According to DFT (r2SCAN), cubic Y12Ni6Au [#204] has a magnetic moment per atom of 0.16 μ_B/atom.

At the DFT (r2SCAN) level, hexagonal Ti6ZnSn [#187] shows a Re(ε) at 633 nm of -1.3 and an imaginary part of the dielectric constant at a wavelength of 633 nm of 24.

At the r2SCAN+rVV10 level, tetragonal YScSb2 [#123] shows an absorptive part ε2 of the interband dielectric function averaged from 800 to 2500 nm of 11.

At the hybrid DFT (HSE06) level, monoclinic NiFe2Cl8 [#12] shows a calculated Eg of 3.31 eV.

According to DFT (r2SCAN), tetragonal LaIr4Si2 [#136] has a CIE 1976 lightness of 78, a CIE a* of -1, a yellowness (b*) of -3 and a colour coordinate C* (CIELAB) of 3.

At the r2SCAN+U level, Sr2NiSbO6 [C2/m] shows a calculated Eg of 0.00 eV.

According to DFT (r2SCAN), hexagonal MgCrB4 [#191] has a magnetic moment per atom of 0.00 μ_B/atom.

At the r2SCAN+U level, monoclinic Ba2Ni(OH)6 [#14] shows an average spin moment per Ni atom including induced moments of 2 Bohr magnetons.

According to DFT (r2SCAN), BiGaIr2S6 [P21/m] has a VB1–VB2 splitting of 0.31 eV.

At the r2SCAN+rVV10 level, monoclinic SnI2O6F2 [#4] shows an elastic tensor component C44 of 15.6 GPa, an elastic tensor component C55 of 44.7 GPa, an elastic tensor component C66 of 13.0 GPa, an elastic tensor component C15 of 0.0 GPa, an elastic tensor component C25 of -3.9 GPa and an elastic tensor component C35 of 21.0 GPa.

At the r2SCAN+rVV10 shifted to the HSE06 gap level, monoclinic C15H10CdO6 [#13] shows a refractive index n (λ → ∞) of 1.86, a clamped-ion dielectric permittivity ε(∞) of 3.46, a refractive index at 589 nm of 1.93, an optical birefringence (λ → ∞) of 0.440, a 589 nm birefringence of 0.523 and an Abbe number Vd of 15.

At the r2SCAN+rVV10 level, tetragonal K2TeBr2Cl4 [#87] shows a VB1–VB2 splitting of 1.20 eV.

According to r2SCAN+U, monoclinic Cs2Ac2PuO6 [#12] has a magnetic polarization J of 0.18 T.

At the r2SCAN+U level, rhombohedral Ni2FeSbO6 [#146] shows a mn* parallel to the (001) plane of 12 m_e.

At the DFT (r2SCAN) level, orthorhombic Sr3Mg3Al8 [#71] shows an interband ε2 at 0.5 eV of 51, an interband ε2 at 0.75 eV of 28, an interband ε2 at 1 eV of 21, an interband ε2 at 1.25 eV of 37, an interband ε2 at 1.5 eV of 32 and an interband ε2 at 2 eV of 30.

At the hybrid DFT (HSE06) level, orthorhombic Bi24O33(AsO4)2 [#16] shows a bandgap calculated with spin–orbit coupling (SOC) of 2.42 eV.

At the r2SCAN+rVV10 level, monoclinic CsNbS4 [#15] shows a DOS effective mass md* of the conduction band of 2.2 m_e, an electron effective density of states (Nc) at room temperature of 8e+19 cm⁻³, an energy separation between the two lowest conduction bands of 0.96 eV, an effective mass of holes of 2.8 m_e, a mh* (DOS) of 7.3 m_e and an effective DOS Nv (T = 300 K) of 5e+20 cm⁻³.

According to DFT (r2SCAN), tetragonal CaLa2Ga2 [#127] (remark: metallic, and in good metals electrons carry most of the heat) has a bulk modulus divided by modulus of rigidity of 1.98, a vl of 3.90 km s⁻¹, a transverse elastic wave velocity vt of 2.14 km s⁻¹, a Debye sound velocity vD of 2.39 km s⁻¹, a ΘD of 229 K and an amorphous limit of the lattice thermal conductivity of 0.47 W m-1 K-1.

At the DFT (r2SCAN) level, Zr2IrGe [P21/m] shows a maximum ρλ over the transport axes of 17.0 ×10⁻¹⁶ Ω m².

At the DFT (r2SCAN) level, monoclinic Co8Rh2Pt [#12] shows a V/N of 12.0 Å^3/atom.

At the DFT (r2SCAN) level, tetragonal Ba2Zn3Al5 [#115] shows a Ba 5d projected DOS at the Fermi level (states/eV per Ba atom) of 0.69, a Zn 3d projected DOS at the Fermi level (states/eV per Zn atom) of 0.011 and an Al 3p projected DOS at the Fermi level (states/eV per Al atom) of 0.38.

At the DFT (r2SCAN) level, tetragonal MgMn2Pt9 [#123] shows a Mn 3d projected DOS at the Fermi level (states/eV per Mn atom) of 0.27 and a Pt 5d projected DOS at the Fermi level (states/eV per Pt atom) of 0.80.

According to DFT (r2SCAN), NiIr2InB [P4/mmm] has a Ni 3d projected DOS at the Fermi level (states/eV per Ni atom) of 0.57, an Ir 5d projected DOS at the Fermi level (states/eV per Ir atom) of 0.25, an In 5s projected DOS at the Fermi level (states/eV per In atom) of 0.008, an In 5p projected DOS at the Fermi level (states/eV per In atom) of 0.072 and a B 2p projected DOS at the Fermi level (states/eV per B atom) of 0.060.

According to r2SCAN+rVV10, triclinic C3H10BaNO9P3 [#2] has a hull distance of 116 meV per atom, a cohesion energy of 4.65 eV per atom and a density of 2.71 g/cc.

According to DFT (r2SCAN), ZrFePd6 [P4/mmm] has a Re(ε) at 633 nm of 15 and an imaginary part of the dielectric constant at a wavelength of 633 nm of 33.

According to r2SCAN+rVV10, monoclinic C16H17NO [#4] has a bulk modulus of 13 GPa.

At the DFT (r2SCAN) level, orthorhombic Mg2Ga [#63] shows an interband ε2 at 3 eV of 7.3 and an interband ε2 at 5 eV of 1.3.

According to r2SCAN+U+rVV10, triclinic K2HgMnCl6 [#2] has a largest spin magnetic moment in an atom-centered sphere of 4.45 Bohr magnetons.

At the DFT (r2SCAN) level, monoclinic PbNpBO6 [#5] shows a B–O nearest-neighbor distance of 1.47 angstrom, a Np–O nearest-neighbor distance of 1.80 angstrom and a Pb–O nearest-neighbor distance of 2.46 angstrom.

At the r2SCAN+rVV10 level, trigonal BaSnP2Se8 [#147] shows an elastic tensor component C11 of 72.4 GPa, an elastic tensor component C12 of 19.6 GPa, an elastic tensor component C13 of 15.7 GPa, an elastic tensor component C33 of 61.3 GPa, an elastic tensor component C44 of 19.5 GPa and an elastic tensor component C14 of 2.9 GPa.

According to DFT (r2SCAN), tetragonal Ba2PdAu4Ge3 [#115] has an interband ε2 at 3 eV of 7.8 and an interband ε2 at 5 eV of 6.4.

According to DFT (r2SCAN), YbBiGeO5 [Pbca] has a hull distance of 0.0 meV per atom, a cohesion energy of 5.05 eV per atom, a density of 8.04 g/cc and a formation energy E_f calculated with spin–orbit coupling (SOC) of -2.211 eV per atom.